With PET-MAD-S 1.6 (machine-learned potential), we obtain for Hf8C3As2N3 (P-3m1) an elastic constant C44 of 173.8 GPa and a Hill-averaged Poisson ratio of 0.208. With PET-OMat-S (machine-learned potential), we obtain for YCo4Sn2Ge4 (I-42m) an elastic constant C44 of 65.89 GPa, a Hill-averaged Poisson ratio of 0.287, a longitudinal sound velocity vl (polycrystalline) of 5.042 km s⁻¹, a polycrystalline shear wave velocity of 2.755 km s⁻¹ and a ΘD (elastic) of 358.0 K. Calculations on ScZr3In3 (P6_3/m) with PBEsol yield an elastic constant C44 of 25.10 GPa, a Hill-averaged Poisson ratio of 0.343, a longitudinal sound velocity vl (polycrystalline) of 4.266 km s⁻¹, a polycrystalline shear wave velocity of 2.086 km s⁻¹ and a ΘD (elastic) of 249.0 K. With MACE-MPA-0 (machine-learned potential), we obtain for Pt2PdSi4 (R-3m) an elastic constant C44 of 48.36 GPa, a Hill-averaged Poisson ratio of 0.387, a longitudinal sound velocity vl (polycrystalline) of 4.727 km s⁻¹, a polycrystalline shear wave velocity of 2.030 km s⁻¹ and a ΘD (elastic) of 270.9 K.